First-principles data

| Formula | Space group | System | Theory | Result |
|---|---|---|---|---|
| V4Pd2C3 | C2/m | - | LDA | shear modulus G 129 GPa; Young's modulus of elasticity 330 GPa |
| Al1 Ga2 Ni5 | Cmmm, No. 65 | point defect C_i | r2SCAN | E_bind (single C interstitial) -1.57 eV; ΔV on adding one C atom 8.7 Å3; change in total magnetization of the cell upon insertion of one C atom 0.00 Bohr magnetons |
| Cu1 Ir18 O40 | Pmm2, No. 25 | - | r2SCAN | atomic volume 11 Å3/atom |
| Ag2 Cs1 S3 Se1 V1 | Pna2_1, No. 33 | - | r²SCAN+rVV10 | shear modulus G 9 GPa; Young's modulus of elasticity 24 GPa |
| orthorhombic Pt3Si | - | - | PBEsol | bulk modulus B 216 GPa |
| B1 InSe | - | - | r²SCAN+rVV10 | elongation ratio of the Wulff shape 1; ECS flatness 1; mean surface energy of the equilibrium morphology 0.29 J m⁻²; energy of formation of a 5 nm nanocrystal -0.500 eV per atom; sphericity Ψ of the equilibrium particle shape 0.95 |
| Ag1 Ca1 Pd6 | P4/mmm, No. 123 | - | BEEF-vdW | formation energy per atom -0.3 eV per atom |
| K2Ba3Zr2Nb14O23F2 | I4/mmm | - | r2SCAN | net magnetization 0.0 μB/atom |